Calculated properties

r2SCAN gives a C interstitial defect (C_i) in tetragonal BaTiO3 (P4mm) (remark: the perfect host is probably unstable at 0 K) a r_min(C–O), charge state q = +4 of 1.29 Å, a r_min(C–O), charge state q = +2 of 1.37 Å, a r_min(C–O), charge state q = 0 of 1.25 Å, a r_min(C–O), charge state q = -1 of 1.30 Å and a r_min(C–O), charge state q = -2 of 1.32 Å.
HSE06 predicts that substitutional C on the Hf site (C_Hf) in monoclinic HfO2 (P2_1/c) (remark: this charge state isn't settled) has a r_min(C–O), charge state q = 0 of 1.27 Å, a C displacement from the ideal lattice site, charge state 0 of 1.29 Å, a r_min(C–O), charge state q = -2 of 1.29 Å, a C displacement from the ideal lattice site, charge state -2 of 1.74 Å, a r_min(C–O), charge state q = -4 of 1.45 Å and a C displacement from the ideal lattice site, charge state -4 of 2.27 Å.
DD-RSH-CAM predicts that substitutional C on the Zr site (C_Zr) in ordered Hf0.5Zr0.5O2 (Cmmm) has a r_min(C–O), charge state q = -2 of 1.17 Å and a C displacement from the ideal lattice site, charge state -2 of 0.72 Å.
r2SCAN predicts that substitutional C on the O site (C_O) in anatase TiO2 has a r_min(C–O), charge state q = +6 of 1.26 Å, a C displacement from the ideal lattice site, charge state +6 of 2.32 Å, a r_min(C–O), charge state q = +4 of 1.29 Å and a C displacement from the ideal lattice site, charge state +4 of 1.26 Å.
r2SCAN gives substitutional C on the W site (C_W) in WO3 (P2_1/c) a r_min(C–O), charge state q = +2 of 1.27 Å, a C displacement from the ideal lattice site, charge state +2 of 1.52 Å, a r_min(C–O), charge state q = -2 of 1.27 Å and a C displacement from the ideal lattice site, charge state -2 of 1.24 Å.
HSE06 predicts that a C interstitial defect (C_i) in β-Ga2O3 has a r_min(C–O), charge state q = +4 of 1.24 Å, a r_min(C–O), charge state q = +2 of 1.25 Å and a r_min(C–O), charge state q = 0 of 1.25 Å.
HSE06 gives substitutional C on the O site (C_O) in polar orthorhombic ZrO2 (4a site, nearest neighbours 3 Zr + 1 O, d_avg = 2.23 Å) a r_min(C–O), charge state q = 0 of 1.52 Å, a C displacement from the ideal lattice site, charge state 0 of 0.60 Å, a r_min(C–Zr), charge state q = -2 of 2.08 Å and a C displacement from the ideal lattice site, charge state -2 of 0.48 Å.
r2SCAN predicts that a C interstitial defect (C_i) in α-Al2O3 has a r_min(C–O), charge state q = +4 of 1.30 Å, a r_min(C–O), charge state q = 0 of 1.32 Å and a r_min(C–O), charge state q = -2 of 1.52 Å.
r2SCAN gives substitutional C on the O site (C_O) in cubic Sc2O3 (remark: this charge state isn't settled) a r_min(C–O), charge state q = +4 of 1.31 Å, a C displacement from the ideal lattice site, charge state +4 of 2.04 Å, a r_min(C–O), charge state q = +3 of 1.41 Å, a C displacement from the ideal lattice site, charge state +3 of 1.96 Å, a r_min(C–O), charge state q = +2 of 1.34 Å and a C displacement from the ideal lattice site, charge state +2 of 0.94 Å.
DD-RSH-CAM predicts that substitutional C on the Al site (C_Al) in YAG (Y3Al5O12) (Wyckoff position 24d, coordinated by 4 O at an average distance of 1.77 Å) has a r_min(C–O), charge state q = +1 of 1.27 Å, a C displacement from the ideal lattice site, charge state +1 of 0.61 Å, a r_min(C–O), charge state q = -1 of 1.28 Å and a C displacement from the ideal lattice site, charge state -1 of 1.33 Å.
DD-RSH-CAM gives substitutional C on the Sr site (C_Sr) in tausonite (SrTiO3) a r_min(C–O), charge state q = +2 of 1.26 Å, a C displacement from the ideal lattice site, charge state +2 of 1.72 Å, a r_min(C–O), charge state q = 0 of 1.33 Å and a C displacement from the ideal lattice site, charge state 0 of 1.21 Å.
DD-RSH-CAM predicts that substitutional C on the O site (C_O) in tetragonal rutile SnO2 (remark: this charge state isn't settled) has a r_min(C–O), charge state q = +6 of 1.25 Å, a C displacement from the ideal lattice site, charge state +6 of 1.94 Å, a r_min(C–O), charge state q = +4 of 1.27 Å, a C displacement from the ideal lattice site, charge state +4 of 3.02 Å, a r_min(C–O), charge state q = +3 of 1.26 Å and a C displacement from the ideal lattice site, charge state +3 of 3.06 Å.
r2SCAN predicts that substitutional C on the Pb site (C_Pb) in Pb2ZrTiO6 (R3m) (Wyckoff 3a site, 9-fold coordinated by O, mean neighbour distance 2.77 Å) (remark: this charge state isn't settled) has a r_min(C–O), charge state q = +2 of 1.28 Å, a C displacement from the ideal lattice site, charge state +2 of 1.57 Å, a r_min(C–O), charge state q = 0 of 1.31 Å, a C displacement from the ideal lattice site, charge state 0 of 1.63 Å, a r_min(C–O), charge state q = -3 of 1.38 Å and a C displacement from the ideal lattice site, charge state -3 of 2.36 Å.
DD-RSH-CAM predicts that a C interstitial defect (C_i) in ferroelectric LiNbO3 (remark: this charge state isn't settled) has a r_min(C–O), charge state q = +4 of 1.26 Å, a r_min(C–O), charge state q = +3 of 1.27 Å and a r_min(C–O), charge state q = 0 of 1.39 Å.
HSE06 predicts that a C interstitial defect (C_i) in MgO (remark: this charge state isn't settled) has a r_min(C–O), charge state q = +4 of 1.40 Å, a r_min(C–O), charge state q = +1 of 1.20 Å, a r_min(C–O), charge state q = 0 of 1.29 Å, a r_min(C–O), charge state q = -1 of 1.39 Å and a r_min(C–O), charge state q = -2 of 1.51 Å.
r2SCAN predicts that substitutional C on the Zn site (C_Zn) in ZnO has a r_min(C–O), charge state q = +2 of 1.31 Å and a C displacement from the ideal lattice site, charge state +2 of 0.59 Å.